With transition-state theory on ωB97M-V//r2SCAN+rVV10, we obtain for the reaction C11H19O2* + H2 → Hthd + H* at a full inhibitor layer of 2,2,6,6-tetramethyl-3,5-heptanedione (enol) (bound by Hthd + NH2* → C11H19O2* + NH3; 1.7 per nm²) on a-Si3N4 with 4.3 NH2/nm² and 4.3 NH/nm² (A = 1.16 nm², P = 10 Pa) (remark: r2SCAN+rVV10 missed its lab check on layers' densities and losses; its edge-sharing tetrahedra may be unusually reactive; one patch of a glass that a learned potential made; the slab has a lower form) an Arrhenius activation energy of the gaseous product's desorption step, 250 °C of 0.82 eV and a decadic logarithm of the rate constant for release of the gaseous product from the surface in s⁻¹ at 250 °C of 10.4. Calculations on the reaction [C2H2N3]* + Mo(CO)6 → [C2H2N3]Mo(CO)5* + CO at a full inhibitor layer of 1,2,4-triazole (bound by triazole + OH* → C2H2N3* + H2O; 3.4 per nm²) on amorphous SiO2 with 4.1 OH/nm² (A = 1.45 nm², P = 10 Pa) with transition-state theory on optB88-vdW//r2SCAN+rVV10 (remark: not checked against measurements; one patch of a glass that a learned potential made; the slab has a lower form; with estimated vibrations) yield an Arrhenius activation energy of the gaseous product's desorption step, 250 °C of 0.16 eV and a decadic logarithm of the rate constant for release of the gaseous product from the surface in s⁻¹ at 250 °C of 12.0. With transition-state theory on optB88-vdW//r2SCAN+rVV10, we obtain for the reaction OH* + HCOOH → O2CH* + H2O on amorphous HfO2 with 6.7 OH/nm² (A = 1.19 nm², P = 10 Pa) (remark: not checked against measurements; an upper limit; one patch of a glass that a learned potential made) an Arrhenius activation energy of the gaseous product's desorption step, 250 °C of 1.00 eV and a decadic logarithm of the rate constant for release of the gaseous product from the surface in s⁻¹ at 250 °C of 7.3.